1. Hf2Pt2InSb [I-42d]: DFT (PBEsol) K$_{0}$ 152 GPa
2. (11$\bar{2}$0)-oriented CaPdCuGa surface [R3m, #160], film 8.6 angstroms in thickness: r2SCAN+SOC work function φ 3.91 eV
3. SrPtIn, (001) surface slab, ~14 Å thick, indexed on the ordered crystal's axes, outermost Pt replaced by Au: HISS work function φ 3.58 eV
4. ordered ScAs$_{0.25}$Sb$_{0.75}$ [Cmmm, #65], As-site Ge, 1 out of 4: DFT (LDA) mean density of states in a window of roughly ±0.4 eV centred on E$_{F}$ 0.235 states/eV per atom
5. ordered W$_{0.8}$Mo$_{0.2}$S$_{1.4}$Se$_{0.6}$ [Cm, #8], neutral Mo antisite on the W site (site 2 of 4), cell size N$_{atoms}$ = 30: r2SCAN+rVV10 avg. 1NN radial relaxation around the defect (+ outward, − inward) 0.001 angstrom, largest displacement of a host atom 0.010 angstrom
6. Ta$_{5}$Te$_{2}$ [I4/mmm, #139], two-dimensional crystal, 1-layer: rVV10 formation energy per atom -0.06 eV/atom
7. Ta5Ru [Cmmm], (010) surface, 13.7 Å film: DFT (PBEsol) mean density of states in a window of roughly ±0.2 eV centred on E$_{F}$ 0.873 states/eV per atom
8. Cd3ZnTe4 [P-4m2], In substituting for Cd (site 1 of 2), 1 in 12: hybrid DFT (HSE06) calculated maximum bandgap in the neighbourhood of the Fermi energy 1.243 eV, calculated electronic gap between occupied and empty levels 0.000 eV
9. Sr$_{2}$Pd$_{4}$Zn$_{3}$Al [P$\bar{4}$m2, #115], Al-site Tl, 1 out of 4: hybrid DFT (HSE06) mean density of states in a window of roughly ±0.4 eV centred on E$_{F}$ 0.344 states/eV per atom
10. (001)-oriented Ag$_{2}$Te$_{3}$ surface [Immm, #71], film 9.9 angstroms in thickness: HISS (remark: doubtful) mean density of states in a window of roughly ±0.2 eV centred on E$_{F}$ 0.211 states/eV per atom
11. YSc$_{3}$Al$_{4}$O$_{12}$ [Pm, #6]: SevenNet-0 (machine-learned potential) Voigt–Reuss–Hill shear modulus 104.6 GPa, E$_{VRH}$ 267.8 GPa, highest zone-center phonon frequency of the computed cell 704.4 cm-1, excess enthalpy over a mechanical mixture of Pnma ScAlO$_{3}$ and Pnma YAlO$_{3}$ 10.32 meV/atom, Hill-averaged Poisson ratio 0.280, longitudinal acoustic velocity (polycrystalline average) 8.788 km/s
12. NiGeP$_{3}$ [Cc, #9]: hybrid DFT (HSE06) calculated energy gap 0.00 eV
13. TaRh$_{3}$, (111) surface slab, thickness of about 11 Å, with substitution of the outermost Rh by Pd: DFT (PBEsol) mean density of states in a window of roughly ±0.2 eV centred on E$_{F}$ 0.768 states/eV per atom
14. SrNiCu$_{2}$Ga$_{4}$ [R$\bar{3}$m, #166]: HSE03 mean density of states in a window of roughly ±0.2 eV centred on E$_{F}$ 0.296 states/eV per atom
15. Fr$_{4}$AuBr$_{3}$ [Cmmm, #65], neutral Br antisite on the Au site, 32-atom cell, μ$_{i}$ = μ$_{i}$(pure element): hybrid DFT (HSE06) defect formation energy -3.39 eV
16. Mn3Co4Al [I4/mmm], neutral Mn-on-Co antisite, 32-atom cell, from the pure elements: DFT (PBEsol) (remark: doubtful) defect formation energy 0.13 eV
17. Zr4TiZn [Cmmm], neutral Zr vacancy (site 1 of 2), 36-atom cell, from the pure elements: DFT (r2SCAN) defect formation energy 2.25 eV
18. Ag3In2GaSe6 [C2]: PET-OMat-S (machine-learned potential) Voigt–Reuss–Hill shear modulus 15.11 GPa, E$_{VRH}$ 40.84 GPa, Hill-averaged Poisson ratio 0.351
19. Ni2AuAgSn4 [C2/m], (010) surface, 10.2 Å film: hybrid DFT (HSE06) mean density of states in a window of roughly ±0.2 eV centred on E$_{F}$ 0.423 states/eV per atom
20. PbSe$_{3}$ [Pnma, #62]: DFT (r2SCAN) lattice parameter a 8.925 angstrom, b lattice parameter 7.541 angstrom, c-axis lattice parameter 7.088 angstrom
21. MoCoNi [P3m1, #156]: MACE-MPA-0 (machine-learned potential) (remark: without LO-TO splitting) highest-frequency Γ mode without LO–TO splitting 213 cm-1
22. Si2GeSn [Pmm2], B substituting for Si (next to 2 Ge and 2 Si), under +1.5% of biaxial strain in the (001) plane ({001} on the underlying tetragonal axes), 6.25% B: DFT (PBEsol) lattice parameter a 4.117 angstrom, b lattice parameter 4.142 angstrom, c-axis lattice parameter 5.630 angstrom, average distance from the impurity site to the 4 nearest atoms 2.144 angstrom, change in average atomic volume -1.380 %
23. 2H-YCuO2 [P63/mmc], V substituting for Cu, 1 in 8: DFT (r2SCAN) substitution energy E$_{sub}$ 0.29 eV
24. Y4Al3FeI4 [Cm]: rev-vdW-DF2 formation energy per atom -1.01 eV/atom
25. SrCo2PAs [I4mm], (100) surface, 3.8 Å film: PBEsol+SOC mean density of states in a window of roughly ±0.2 eV centred on E$_{F}$ 0.960 states/eV per atom, largest on-site spin moment 0.771 Bohr magnetons, maximum absolute site-resolved orbital moment m$_{orb}$ 0.034 Bohr magnetons
26. (11$\bar{2}$0)-oriented SrHOI surface [P6$_{3}$mc, #186], film 6.3 angstroms in thickness: MACE-MPA-0 (machine-learned potential) γ$_{surf}$ 0.32 J/m²
27. Sc2GaAlN4 [I-4], neutral Al vacancy, 32-atom cell: DFT (r2SCAN) avg. 1NN radial relaxation around the defect (+ outward, − inward) 0.477 angstrom, largest displacement of a host atom 0.484 angstrom
28. (110)-oriented Ta$_{3}$Mo$_{3}$C$_{4}$ surface [P4mm, #99], film 8.8 angstroms in thickness: hybrid DFT (HSE06) work function φ 3.84 eV
29. In$_{5}$AlAsP$_{3}$Sb$_{2}$ [Pm, #6]: PET-OMAD-S (machine-learned potential) longitudinal acoustic velocity (polycrystalline average) 4.178 km/s, polycrystalline transverse sound velocity 2.213 km/s, Debye temperature from elastic constants 243.0 K
30. ZrAuIn [P-62m]: BEEF-vdW mean density of states in a window of roughly ±0.2 eV centred on E$_{F}$ 0.536 states/eV per atom
31. FeCo$_{6}$Ge [P$\bar{6}$m2, #187]: DFT (PBEsol) mean density of states in a window of roughly ±0.4 eV centred on E$_{F}$ 1.262 states/eV per atom, spin polarization ratio near the Fermi energy -37.37 %, largest on-site spin moment 2.414 Bohr magnetons
32. (100)-oriented SrPdNiSb$_{2}$ surface [P4/nmm, #129], film 4.5 angstroms in thickness: PBEsol+DMFT largest lasting magnetic moment of any d shell in the paramagnetic regime 0.112 Bohr magnetons, max. d-shell μ$_{inst}$ 0.950 Bohr magnetons, quasiparticle mass enhancement factor m*/m$_{b}$ 1.242